DFT results

Q: What does r2SCAN+rVV10 give for Rb2AcPuS4 (P2/m, no. 10)?
A: The abs(m_spin) on Pu (SOC) is 4.59 Bohr magnetons and the net spin magnetisation including spin-orbit coupling is 4.85 μB per formula unit.

Task: estimate the DFT-r2SCAN result for Zr5FeBi2 (Pbam, no. 55).
Answer: abs(m_spin) on Fe (SOC) 0.81 Bohr magnetons and net spin magnetisation including spin-orbit coupling 0.30 μB per formula unit

Q: What does DFT-r2SCAN give for MnNiPtZn (I-4m2, no. 119)?
A: The abs(m_spin) on Mn (SOC) is 3.85 Bohr magnetons.

Task: estimate the DFT-r2SCAN result for Pt2MnIn (Pmmn, no. 59).
Answer: abs(m_spin) on Mn (SOC) 4.13 Bohr magnetons